Computed values

| Compound | Space group | Case | Theory | Result |
|---|---|---|---|---|
| YPdPt4 | F-43m | - | r²SCAN | abs. cross section per particle volume (small sphere in water, 400–700 nm) 14 μm²/μm³; abs. cross section per particle volume (small sphere in water, 700–1350 nm) 4.2 μm²/μm³ |
| Rb2KUBr6 | C2/m | - | r2SCAN+U | hole band mass in a direction inclined at 9° to [100] 31 mₑ |
| Lu2OsAg | Fm-3m | - | r²SCAN | total DOS at the Fermi energy calculated with SOC 0.56 per eV per atom |
| Y5In6 | Immm | - | r²SCAN | density of states at the Fermi energy 0.63 per eV per atom |
| Cu2SbBr6 | C2/m | - | r2SCAN+U+rVV10 | average volume per atom 29 A^3/atom |
| Cu3Au-type Mn3Sb | - | - | r²SCAN | Sb NQCC (absolute value) 60.1 MHz; highest Sb NQR frequency 18.0 MHz |
| SrLa2SbN | P4/mmm | - | r2SCAN+rVV10 | absorptive part of the interband relative permittivity at 3 eV 8.2; absorptive part of the interband relative permittivity at 5 eV 7.7 |
| RaHg4 | I4/mmm | - | r²SCAN | Ra-6d N(E_F) per eV per Ra atom 0.96; Hg-5d N(E_F) per eV per Hg atom 0.008 |
| KCrF6 | R-3 | - | r2SCAN+SOC | orbital moment of Cr for c-axis magnetisation -0.005 Bohr magnetons; μ_orb of Cr (spins ∥ a) -0.038 Bohr magnetons |
| Nb5Si3 | P63/mcm | - | r²SCAN | reflectivity at 450 nm 49 %; reflectivity at 550 nm 56 %; reflectivity at 633 nm 57 %; reflectivity at 650 nm 56 % |
| Mg4IrGa | I4/mcm | 193Ir Mössbauer effect | r²SCAN | Ir isomer shift relative to Ir metal 0.42 mm/s |
| FeV2O6 | P21/c | - | r2SCAN+U | Fe 3d orbital occupancy per atom 5.6; Fe 3d-band center vs. VBM (occupied states) -6.68 eV; V 3d orbital occupancy per atom 2.9; V 3d-band center vs. VBM (occupied states) -4.18 eV; O 2p orbital occupancy per atom 4.9; O 2p-band center vs. VBM (occupied states) -3.86 eV |